Computed values

Calculations on Fe₇Pd in I4/mmm, tetragonal with optB86b-vdW yield a magnetization M of 2.34 Bohr magnetons per atom. With DFT-r2SCAN, we obtain for Ba₃FeRuO₈ in R3m, rhombohedral a magnetization M of 0.41 Bohr magnetons per atom.